Task: estimate the r2SCAN+rVV10 result for one Ar atom in amorphous SiO2 of low density (at one cell's bottleneck, in a ring of 9 Si and 9 O atoms, centred 2.61 Å from the nearest atom of the undisturbed glass, closest contact Ar to O 2.83 Å) (remark: the glass is a bond-switching model).
Answer: jump length across the barrier 4.5 Å, max net atomic shift over the hop (glass atoms only) 0.0 Å, single-hop migration barrier from the shallower site (coarser settings) 0.31 eV and E<sub>m</sub> of that single hop from its lower-energy site (coarser settings) 0.31 eV